First-principles data

intermetallic BaLaPdPt [Pmmn, #59] by r2SCAN+rVV10 -> surface energy for the energetically favored orientation and termination 0.38 J m-2, WF of the most easily formed facet in its most stable termination 1.96 eV